Task: estimate the r²SCAN result for a (111) film of Ni3Fe (about 8 Å thick, with Co for the outermost Ni) (remark: doubtful).
Answer: spin polarisation in the vicinity of the Fermi level -64.85 %

Task: estimate the GGA-PBEsol result for the (110) surface of KNaSe (F-43m) (10.3 Å film).
Answer: average nearest-neighbor distance ⟨dNN⟩ 2.972 Å, distance between the top and bottom atomic planes of the slab 8.763 Å and shortest interatomic distance d_min 2.836 Å

Task: estimate the GGA-PBE result for the (0 0 1) surface plane of cubic Fe (Fd-3m) (film thickness 7.7 Å).
Answer: electron work function 4.06 eV
When Fe (Im-3m) is measured, the work function is 4.4 eV ((001) face, approximate value).

Task: estimate the PBE+D3(BJ) result for trigonal HfSeTe (P-3m1).
Answer: unit-cell edge length a 3.797 Å, unit cell dimension c 12.71 Å, calculated density 8.057 g/cm3, average nearest-neighbor distance ⟨dNN⟩ 2.735 Å and average interlayer spacing 6.355 Å

Q: What does HSEsol give for the (11-20) surface plane of rhombohedral PbSnSe2 (R-3m) (film thickness 8.5 Å)?
A: The calculated bandgap is 1.24 eV.

Q: What does PW91 give for an isolated sheet of ordered GeS1.5Se0.5 (remark: doubtful)?
A: The IP is 5.82 eV.

Task: estimate the WC result for the (11-20) surface plane of rhombohedral ordered Ge0.5Sn0.5C (R3m) (film thickness 5.1 Å).
Answer: DOS within ~0.2 eV of EF 0.274 states/eV per atom

Task: estimate the WC result for the (1 1 1) surface plane of L12 Pt3Mn (film thickness 11.3 Å).
Answer: total magnetic moment per atom 1.12 μB per atom